crystal	symmetry	case	theory	WF [eV]
BaPt2B2	I4/mmm	(100) surface	DFT-LDA	4.42
LiPd₂Sn(111) slab	#225	-	r²SCAN	3.16
CaLaAg₂O₄(102) slab	#123	-	r²SCAN	4.19
PtHg(100) slab	#123	-	GGA-PBEsol	4.53